Simulation summary

Formula & Space group & Theory & Remark & avg. 1NN shell distance (S site) [Å] \\
\hline
NbVWS8 & Cm & GGA-PBEsol & - & 2.382 \\
monoclinic SnPtS₄ & P2/m & PBE+D3(BJ) & - & 2.475 \\
monoclinic Ni₅S₈ & C2/m & GGA-PBE & - & 2.304 \\
PbGe2SiS5 & Cm & GGA-PBE & - & 2.343 \\
monoclinic ordered Zr₀.₅Ti₀.₅S₂ & P2₁ & GGA-PBE & - & 2.567 \\
SnGeBi4S8 & C2/m & rVV10 & - & 2.887 \\
monoclinic BeCd₄Zn₃S₈ & Pm & LDA & - & 2.361 \\
monoclinic ordered InGa₀.₅Al₀.₅S₃ & Cm & GGA-PBEsol & doubtful: the result may have an error that comes from the set-up or the analysis & 2.496 \\
monoclinic MgTiS₃ & Cm & r²SCAN & - & 2.606 \\
monoclinic BaHg₂Si₂S₇ & Pc & GGA-PBEsol & - & 2.201 \\
monoclinic HfVS₄ & Pc & GGA-PBEsol & - & 2.451 \\
monoclinic ordered In₀.₅GaAl₀.₅S₃ & Cm & GGA-PBE & - & 2.436 \\
Zr3TiO6S2 & Pm & r²SCAN & - & 2.527 \\
monoclinic PtSbS₃ & C2/m & rev-vdW-DF2 & - & 2.694 \\
monoclinic ordered Ta₁.₅Nb₀.₅S₅ & Cm & GGA-PBEsol & - & 2.403 \\
monoclinic ordered Na₀.₅Li₀.₅MnS₂ & Pm & GGA-PBE & - & 2.565 \\
brezinaite (Cr₃S₄) & C2/m & GGA-PBE & not the ground state & 2.439 \\
monoclinic BiPTa₂O₄S₄ & Cm & GGA-PBEsol & - & 2.362 \\